DFT results

* PbCa2Br6 (C2/m), (001) biaxial strain, ε∥ = +2.4%, ε⊥ = 0: rVV10 lowest optical-branch frequency at the BZ center (negative for an imaginary mode) 14.70 cm-1
* Ir2Mn (Cmmm), +3.6% [010] uniaxial strain: r2SCAN (remark: doubtful: two programs disagree under PBEsol) strain energy per atom 16.07 meV per atom, uniaxial tensile stress (negative in compression) 10.15 GPa
* MnBaGe (P4/nmm), (100) biaxial strain, ε∥ = -3%, ε⊥ = 0: PET-OMat-S (machine-learned potential) (remark: without LO-TO splitting) maximum zone-center phonon frequency (no LO-TO splitting) 252 cm-1
* spinel silicon nitride, +0.8% [001] uniaxial strain: PBEsol calculated min. direct gap 3.237 eV [experiment: unstrained Si3N4 (c (cubic), Fd-3m): band gap = 4.8 eV]
* AlScN2 (P-4m2): r2SCAN (remark: without LO-TO splitting) maximum zone-center phonon frequency (no LO-TO splitting) 669 cm-1
* LaNiP (I41md): PBEsol+DMFT maximum PM-phase persistent d-shell moment 0.048 μ_B, max. instantaneous d moment 0.994 μ_B, quasiparticle mass enhancement 1.148
* Y5P (C2/m): HSE06 calculated bandgap 0.00 eV
* TaHfYO6 (P4_2nm): PBEsol calculated min. direct gap 3.582 eV
* CdZnSeTe (R3m): DD-RSH-CAM calculated bandgap 1.77 eV
* In2Al2N3As (C2): mBJ calculated min. direct gap 0.933 eV
* HgCd2Se3 (Cmc2_1): PBEsol (remark: without LO-TO splitting) maximum zone-center phonon frequency (no LO-TO splitting) 191 cm-1
* Ga2Ca2O5 (Fmmm): PBEsol cell volume per atom 12.1 Å³/atom